Simulation summary

compound; space group; case; theory; remark; result; expt.
cubic NiPtSi(110) surface; F-43m, No. 216; 9.8 Å slab; SevenNet-l3i5 (machine-learned potential); -; surface energy γ 1.3 J m⁻²; -
BiSbSe3; -; freestanding sheet; DFT (PBE); doubtful; E_vac − E_VBM 5.6 eV; -
rhombohedral V3WNb2C3; R3, No. 146; -; TPSS; doubtful: the average over energy may be far from the value at the Fermi level itself, and can even change the other way; average DOS within approximately ±0.4 eV of the Fermi level 0.507 states/eV per atom; -
tetragonal Zr3Si2; P4/mbm, No. 127; -; DFT (r2SCAN); doubtful: it includes the strain energy of another functional's geometry; E_form -0.9 eV per atom; formation enthalpy -92 kcal/mol (tetragonal)
BCT-ZnO; -; -; PBE+U; -; "calculated largest gap near E_F 1.903 eV; calculated highest occupied to lowest unoccupied eigenvalue gap 1.903 eV"; ZnO (wurtzite, P63mc): band gap 3.2 eV
Al5P2As3; I-4m2; (100) surface, 7.9 Å film; r²SCAN+D4; -; CBM depth below vacuum 4.2 eV; -
orthorhombic MoTa2Si6; C222, No. 21; -; PET-MAD-S 1.6 (machine-learned potential); -; B_0 180 GPa; -
NbVO5; Cm; (010) surface, 3.7 Å film; DFT (LDA); -; E_vac − E_VBM 7.2 eV; -
monoclinic In3ScO6; Cm, No. 8; -; DFT (PBEsol); doubtful; orientationally averaged effective hole mass (harmonic average) 2.115 m_0; -
triclinic Hf4S4Te3Se; P1, No. 1; -; PBE+D3(BJ); doubtful: it relaxed to a cell whose proportions differ from the given one's by over 8%; average volume per atom 25 A^3/atom; -
KNaGeF6; F-43m; (110) surface, 11.7 Å film; revPBE+D3(BJ); doubtful: it includes the strain energy of another functional's geometry; surface energy γ 0.4 J m⁻²; -
monoclinic AgP2; P2_1/c, No. 14; -; DFT (PBE); -; calculated VBM–CBM gap 0.6 eV; -
CoPd; R-3m; -; DFT (LDA); doubtful: it includes the strain energy of another functional's geometry; E_form 0.2 eV per atom; -
orthorhombic SnNiTi2; Ama2, No. 40; -; DFT (r2SCAN); -; E_form -0.3 eV per atom; -
triclinic Zn2MgO3; P1, No. 1; V_O^{×} (site 2 of 6), 24-atom supercell, elemental reference states; PBE+D3(BJ); doubtful: it includes the strain energy of another functional's geometry; E_form 4.5 eV; -
Al4As3P; P-43m; -; DFT (LDA); -; "empirically estimated Vickers hardness 6.429 GPa; polycrystalline longitudinal sound velocity 6.267 km/s; aggregate shear-wave velocity V_S 3.505 km/s; elastic Debye temperature θ_D 415.9 K"; -